We ran LDA on a 6-layer stack of MoS2 in AbA BcB CaC BcB AbA BcB stacking (sites lettered from the bottom, anions in capitals) (remark: not checked against measurements) and found that its lattice constant (fixed at the lone layer's) is 3.120 Å, its electrostatic potential step (vacuum above minus below) is -85.4 mV and its out-of-plane 2D polarization (positive upward) is -0.756 pC/m.
We ran r²SCAN molecular dynamics on one impact of a neutral 50 eV Ar atom on clean Si0.5Ge0.5(100) p(2x2) slab with tilted dimers (incident along the normal, aimed at a point 0.1 Å from the highest Si atom, on a line that passes 0.10 Å from Si 0.9 Å below the top and 1.97 Å from Ge 3.1 Å below the top, slab at 0 K, depths below the host's highest atom, negative above it) (remark: one trajectory, not a mean) and found that its distance from the projectile to its nearest atom (at 0.8 fs) is 3.87 Å, its distance from the projectile to its nearest atom (at 5 fs) is 3.29 Å, its distance from the projectile to its nearest atom (at 9.2 fs) is 2.64 Å, its distance from the projectile to its nearest atom (at 13.4 fs) is 2.00 Å, its distance from the projectile to its nearest atom (at 17.9 fs) is 1.42 Å and its distance from the projectile to its nearest atom (at 20.1 fs) is 1.33 Å.
We ran binary-encounter-Bethe (BEB) theory on G0W0 levels//ωB97X-D3(BJ) on gaseous MoMeCl3 (name: trichloro(methyl)molybdenum) (remark: not checked against measurements) and found that its peak total electron-impact ionization cross section is 18.6 Å² and its electron energy at the peak of the ionization cross section is 70 eV.
We ran HSE06 on the point defect Be_Ga in β-Ga2O3 (on the Ga site with 4 O neighbours at a mean 1.84 Å, net spin 2 μB at charge +1 and 1 μB at charge 0) (remark: the same atoms are lower as another defect; such energies were too low in their lab check) and found that its vertical emission energy if radiative (electron capture at charge +1) is 2.34 eV.
When Mo randomly substituted for Ru in Ru (P63/mmc) (6.2 per 100 lattice sites, atoms at rest, averaged over directions) is calculated with r²SCAN + Kubo-Greenwood on PBEsol geometries, the residual resistivity is 7.4 μΩ cm and the residual resistivity per defect concentration is 1.2 μΩ cm per % of sites.
When the band of the O-H stretch of OH bonded to Ga and In (one mode per cell) at the reacting site before the step O-H* + Si(OEt)4 → O-Si(OEt)3* + EtOH on amorphous InGaZnO4 with 6.9 OH per nm² (1.2 nm² cell) is calculated with rev-vdW-DF2 (remark: such values missed their lab check in r2SCAN+rVV10; one small patch, and a learned potential made the glass), the harmonic wavenumber is 3644 cm-1.
We ran PBEsol + non-self-consistent spin-orbit coupling on rescaled r²SCAN geometries on a freestanding 1.94 nm thick membrane with (100) surface orientation, made of IrSi (Pnma) (21 atomic layers, both faces Si-terminated and cut 1.00 Å above the next Ir layer, 300 K, current along [010]) (remark: not checked against measurements) and found that its ballistic conductance per width is 15.1 G₀/nm, its ballistic conductance per cross-sectional area is 0.603 ×10¹⁵ S/m², its ratio to the bulk's ballistic conductance per area is 0.888 and its ratio to the bulk's conductivity (at the same constant relaxation time) is 0.632.
We ran r²SCAN+rVV10 on the band of the Hf-O stretch of O bonded to Hf and Mo (mixed with the Mo-O stretch of O bonded to three Hf and Mo; the higher in wavenumber of 2 such; one mode per cell) at the reacting site after the step O-MoO2Cl* + H2O → O-MoO2(OH)* + HCl (earlier: MoO2Cl2 binds at O-H and loses Cl as HCl) on (-111) facet of monoclinic HfO2 hydroxylated to 2.3 terminal and 2.3 bridging OH sites per nm² (1.3 nm² cell) (remark: such values missed their lab check in r2SCAN+rVV10; the product may have lower forms) and found that its harmonic wavenumber is 503 cm-1.
When the N_O–C_O pair in ordered Hf0.5Zr0.5O2 (Pc) (polar orthorhombic phase, Hf and Zr in alternate (001) planes, charge 0, spin 1/2, on the O site with 2 Hf and 2 Zr at a mean 2.19 Å and the O site with 2 Hf and 2 Zr at a mean 2.19 Å, about C1 symmetry, nucleus: O with 2 Zr at 2.03 to 2.18 Å and 1 Hf at 2.10 Å, 2.73 Å from the atom with the most spin) is calculated with r²SCAN on HSE06 geometries (remark: in a test radical the isotropic part was over 25% off the all-electron value), the isotropic ¹⁷O hyperfine coupling a is -10.7 MHz and the axial ¹⁷O hyperfine coupling b (A∥ = a + 2b) is -4.30 MHz.
We ran transition-state theory on RPBE with r²SCAN+rVV10's prefactor on one Ru adatom on the Pt(111) surface biaxially compressed by 1.5% (remark: not checked against measurements) and found that its rate per path of hopping in the easiest direction (25 °C) is 1.1e+09 s⁻¹, its rate per path of hopping in the easiest direction (100 °C) is 5.1e+09 s⁻¹, its rate per path of hopping in the easiest direction (250 °C) is 3e+10 s⁻¹ and its rate per path of hopping in the easiest direction (400 °C) is 8.2e+10 s⁻¹.
We ran LDA on polar orthorhombic (Pca21) ZrO2 with Ba on 6.25% of the cation sites and Nb on 12.5% of the cation sites (stress-free, one quasi-random Zr26Nb4Ba2O64 cell, single domain, axis 1 the long one and 3 along the polarization as counted from fluorite) (remark: not checked against measurements) and found that its piezoelectric constant e33 is -1.62 C/m², its piezoelectric constant e31 is -1.68 C/m², its piezoelectric constant e32 is -2.20 C/m², its piezoelectric constant e15 is -0.23 C/m² and its piezoelectric constant e24 is 0.70 C/m².
We ran HSE06 on an O vacancy near the interface of Al2O3 on Ga-terminated GaAs(001) (0.1 Å into the amorphous Al2O3 from interface 2, the lower cation-terminated (001) face of GaAs against Al2O3, at a site bonded to 1 Al + 2 Ga) (remark: one site in one model; one charge is only metastable; the glass itself may hold the carrier; this method missed its lab check; includes rebonding) and found that its vertical level above valence band of GaAs (charge -2 to -1) is 0.98 eV, its relaxation energy after the vertical transition (charge -2 to -1) is 0.63 eV and its mass-weighted displacement ΔQ between the charge states (-1/-2) is 4.6 amu^½ Å.